tetragonal NbO(AsO$_4$) [P4/n, No. 85]
functional: an optimally tuned hybrid (PBE-based)
tuned fraction of short-range exact exchange: 22.4 %
position variance ⟨r²⟩ − ⟨r⟩² of the tuning Wannier function: 1.11 Å²

tetragonal Cd$_4$BeTe$_5$ [I$\bar{4}$, No. 82]
functional: an optimally tuned hybrid (PBE-based)
tuned fraction of short-range exact exchange: 32.0 %
position variance ⟨r²⟩ − ⟨r⟩² of the tuning Wannier function: 3.62 Å²

BiBr2F [Immm]
functional: an optimally tuned hybrid (PBE-based)
tuned fraction of short-range exact exchange: 37.2 %
position variance ⟨r²⟩ − ⟨r⟩² of the tuning Wannier function: 1.70 Å²

rhombohedral SrPb$_3$S$_4$ [R$\bar{3}$m, No. 166]
functional: an optimally tuned hybrid (PBE-based)
tuned fraction of short-range exact exchange: 19.7 %
position variance ⟨r²⟩ − ⟨r⟩² of the tuning Wannier function: 4.60 Å²

Y4Zr3O12 [P-1]
functional: an optimally tuned hybrid (PBE-based)
tuned fraction of short-range exact exchange: 24.7 %
position variance ⟨r²⟩ − ⟨r⟩² of the tuning Wannier function: 1.16 Å²

tetragonal Li$_7$O$_2$Br$_2$Cl [I4/mmm, No. 139]
functional: an optimally tuned hybrid (PBE-based)
tuned fraction of short-range exact exchange: 34.0 %
position variance ⟨r²⟩ − ⟨r⟩² of the tuning Wannier function: 0.97 Å²

orthorhombic La$_3$SbSe$_6$ [Cmc2$_1$, No. 36]
functional: an optimally tuned hybrid (PBE-based)
tuned fraction of short-range exact exchange: 34.7 %
position variance ⟨r²⟩ − ⟨r⟩² of the tuning Wannier function: 2.91 Å²

orthorhombic K$_2$AuP [Cmcm, No. 63]
functional: an optimally tuned hybrid (PBE-based)
tuned fraction of short-range exact exchange: 22.0 %
position variance ⟨r²⟩ − ⟨r⟩² of the tuning Wannier function: 3.47 Å²